Computed values

| Formula | Case | Method | Remark | Energy of the heaped or upright form less the flat-lying form [eV] |
|---|---|---|---|---|
| Cu_4 cluster on the clean AlN(10-10) surface | unreacted with the surface | DFT (PBEsol) | the same calculation in r2SCAN+rVV10 missed its lab check; the flat form isn't level | 0.50 |